r²SCAN gives a Zn atom (bonded to 5 O; 2.83 Å from the defect) at interstitial H (charge -1; as H on metal; nearest metals In at 1.7 Å, Zn at 2.8 Å, In at 3.1 Å, Ga at 3.2 Å and Ga at 3.2 Å) in amorphous 3:2:1 indium-gallium-zinc oxide (remark: not checked against measurements; a learned potential made the glass; usually not the lowest form at this charge; without the cell's charged background, about 0.2 eV higher per unit of positive charge; with the core hole its sign may differ) a Zn 1s binding energy shift in the initial-state approximation, relative to the Zn mean in the pristine film of -0.43 eV and an initial-state ΔBE(Zn 1s) vs. the same atom without the defect of -0.07 eV.
scalar-relativistic r2SCAN predicts that a free pair of neutral iron and yttrium atoms (lowest-energy state found, separate α and β spatial orbitals) has a number of spin-up minus spin-down electrons with the atoms 0.25 Å apart of 1, a number of spin-up minus spin-down electrons with the atoms 0.3 Å apart of 1, a number of spin-up minus spin-down electrons with the atoms 0.35 Å apart of 3, a number of spin-up minus spin-down electrons with the atoms 0.4 Å apart of 3, a number of spin-up minus spin-down electrons with the atoms 0.45 Å apart of 3 and a number of spin-up minus spin-down electrons with the atoms 0.5 Å apart of 1.
ωB97M-V/C-PCM//B3LYP-D4 predicts that the aqueous cleavage of the Si-H bond of SiH-H on an edge of a ten-atom cage cut from silicon and capped with H, as on a (100) face (a cluster model of silicon) by HF (3 additional explicit water molecules, 1 M etchant, associative mechanism) (remark: this method missed its lab check) has a ΔG‡(25 °C, largest rise from reactants or any earlier minimum) of 97.6 kJ/mol and a base-10 logarithm of the per-bond Eyring rate in s⁻¹ at 25 °C and an etchant concentration of 1 mol L⁻¹ of -4.3.
transition-state theory on r2SCAN+rVV10 gives the reaction [S]* + Ru(tmm)(CO)3 → [S]Ru(tmm)(CO)2* + CO (Ru(tmm)(CO)3 = tricarbonyl(trimethylenemethane)ruthenium) at a full inhibitor layer of butanethiol (bound by BuSH → C4H9* + S* + ½ H2; 2.7 per nm²) on clean W(110) (10 Pa gas pressure, 1.48 nm² cell) (remark: not checked against measurements; from a constrained structure, not a true saddle; with estimated vibrations) a log10 of the net rate per site in s⁻¹ at 150 °C, for this reaction in the absence of competing ones of -9.5, a log10 of the net rate per site in s⁻¹ at 250 °C, for this reaction in the absence of competing ones of -7.7 and a log10 of the net rate per site in s⁻¹ at 350 °C, for this reaction in the absence of competing ones of -6.7.